DFT results

We ran LAK on r2SCAN geometries on an O atom (bonded to 3 Ga and 1 Zn; 2.89 Å from the defect) at an O vacancy (charge +2; the missing O was bonded to 1 In, 2 Ga and 1 Zn; nearest metals In at 2.4 Å, Ga at 2.5 Å, Zn at 2.7 Å, Ga at 2.8 Å and Zn at 3.2 Å) in non-crystalline In–Ga–Zn oxide with [In]:[Ga]:[Zn] = 1:4:1 (remark: such values missed their lab check; a learned potential made the glass; includes a lasting rearrangement of the glass) and found that its ¹⁷O NMR quadrupolar coupling parameter C_Q is -3.04 MHz.
We ran LAK on r2SCAN geometries on an O atom (bonded to 1 In, 1 Ga and 2 Zn; 3.21 Å from the defect) at an O vacancy with one H 2.3 Å away (charge -1; as H on metal; the missing O was bonded to 1 In and 2 Ga; the metals nearest to the vacant site are Ga at 1.5 Å, Zn at 1.6 Å, Zn at 2.3 Å, Ga at 2.5 Å and Ga at 3.0 Å) in InGaZnO4 with an amorphous structure (remark: such values missed their lab check; a learned potential made the glass; metals trap two of the electrons, and in HSE06 such forms are almost never as stable as charge +1) and found that its ¹⁷O NMR quadrupolar coupling parameter C_Q is -1.44 MHz.